First-principles data

Calculations on neutral v_S (2-fold site) in Tl2Sn2S3 (C2/c) (pure-element reservoirs, 28-atom supercell) with HSE06 (remark: doubtful: it includes the strain energy of another functional's geometry) yield an energy of formation of 2.01 eV.

With rVV10, we obtain for a neutral Te vacancy in MnNiSTe (R3m) (28-atom cell, from the pure elements) an energy of formation of 2.12 eV.